DFT results

PBEsol gives tetragonal Ta2ZrC3 in I4/mmm a calculated band-gap energy of 0.00 eV.
PBE+D3 predicts that orthorhombic Ag3Cu3Sn2 in Pmm2 (remark: doubtful: it includes the strain energy of another functional's geometry) has an E_form of -0.02 eV atom⁻¹.